First-principles data

Crystal; Space group; System; Theory; Remark; Result
LiZnN; P-43m; -; HSE06; doubtful: it includes the strain energy of another functional's geometry; total-energy difference E − E(ordered F-43m) 75.42 meV atom⁻¹
Bi3AsSeSTe4; -; 2D sheet, with the lattice vectors of Bi3SbSeSTe4; PBE+D3; doubtful; valence band maximum below the vacuum level 5.33 eV
trigonal Zr3SnSSe7; P3m1, no. 156; -; HSE06@PBE; -; calculated band gap 0.99 eV
hexagonal CuRu; P-6m2, no. 187; -; PET-OMat-S (machine-learned potential); -; formation energy from the elements 0.32 eV per atom
rhombohedral CuNi; R-3m, no. 166; with the lattice vectors of TiCu; PBEsol; -; calculated band gap 0.00 eV
orthorhombic NiPtV; Pmmm, no. 47; -1.5% isotropic strain within the (001) plane; LDA; -; average DOS within approximately ±0.2 eV of the Fermi level 0.771 states/eV per atom
rhombohedral GaScN2; R-3m, no. 166; -; PBEsol; -; "c33 427.8 GPa; c44 83.39 GPa"
orthorhombic lead scandium tantalum oxide (Pb2ScTaO6); Amm2, no. 38; -; HSEsol; -; calculated band gap 3.78 eV
tetragonal FeMnBa2O6; P4/mmm, no. 123; +3% isotropic strain within the (001) plane; HSE06; -; largest atomic spin magnetic moment 3.456 μ_B
tetragonal CuAgYBaO5; P4mm, no. 99; +1% isotropic strain within the (001) plane; PBE; -; "spin polarization near the Fermi level -5.19 %; largest atomic spin magnetic moment 0.172 μ_B; E(ε) − E(0) 2.054 meV atom⁻¹; mean in-plane stress σ∥ (positive = tensile) 2.592 GPa"
monoclinic ZnCd4SeS4; Cm, no. 8; +1.2% strain applied along the [010] axis; BLYP; -; average volume per atom 26.5 Å³/atom
orthorhombic TiZr2Sn3O9; Amm2, no. 38; -; SevenNet-0 (machine-learned potential); -; formation energy from the elements -2.38 eV per atom